First-principles data

Within r²SCAN, hafnium copper germanide (Hf3Cu4Ge2) in P-62m is found to have a transport spin polarisation Pt (negative for minority spin) of 0.00 %, a ħω_p (minimum over directions) of 2.43 eV, a maximum directional plasma frequency ωp,max of 2.44 eV, a ρλ product of 29.0 10⁻¹⁶ Ω m², a minimum ρλ over the transport axes of 28.3 10⁻¹⁶ Ω m² and a ρλ along the worst axis of 30.4 10⁻¹⁶ Ω m². the Mn-Ni compound MnNi7 in Fm-3m was studied in r²SCAN, where its transport spin polarisation Pt (negative for minority spin) equals 39 %, its ħω_p (minimum over directions) equals 6.35 eV, its maximum directional plasma frequency ωp,max equals 6.35 eV, its ρλ product equals 6.4 10⁻¹⁶ Ω m², its minimum ρλ over the transport axes equals 6.4 10⁻¹⁶ Ω m² and its ρλ along the worst axis equals 6.4 10⁻¹⁶ Ω m². the Rh-Ga-Al compound Rh5Ga2Al in Pbam was studied in r²SCAN, where its transport spin polarisation Pt (negative for minority spin) equals 0.00 %, its ħω_p (minimum over directions) equals 2.08 eV, its maximum directional plasma frequency ωp,max equals 3.31 eV, its ρλ product equals 18.2 10⁻¹⁶ Ω m², its minimum ρλ over the transport axes equals 13.5 10⁻¹⁶ Ω m² and its ρλ along the worst axis equals 28.8 10⁻¹⁶ Ω m². Within r²SCAN, the Nd-Ni-Al compound NdNi2Al5 in Immm is found to have a transport spin polarisation Pt (negative for minority spin) of 0.00 %, a ħω_p (minimum over directions) of 4.55 eV, a maximum directional plasma frequency ωp,max of 5.26 eV, a ρλ product of 15.1 10⁻¹⁶ Ω m², a minimum ρλ over the transport axes of 13.2 10⁻¹⁶ Ω m² and a ρλ along the worst axis of 17.7 10⁻¹⁶ Ω m². Within r²SCAN, uranium cobalt silicide (U2Co3Si) in P6_3/mmc is found to have a transport spin polarisation Pt (negative for minority spin) of 0.00 %, a ħω_p (minimum over directions) of 2.25 eV, a maximum directional plasma frequency ωp,max of 3.94 eV, a ρλ product of 16.3 10⁻¹⁶ Ω m², a minimum ρλ over the transport axes of 10.9 10⁻¹⁶ Ω m² and a ρλ along the worst axis of 21.8 10⁻¹⁶ Ω m². Co3AlSi5 in Imm2 was studied in r²SCAN, where its transport spin polarisation Pt (negative for minority spin) equals 0.00 %, its ħω_p (minimum over directions) equals 5.02 eV, its maximum directional plasma frequency ωp,max equals 6.47 eV, its ρλ product equals 9.3 10⁻¹⁶ Ω m², its minimum ρλ over the transport axes equals 7.6 10⁻¹⁶ Ω m² and its ρλ along the worst axis equals 12.1 10⁻¹⁶ Ω m².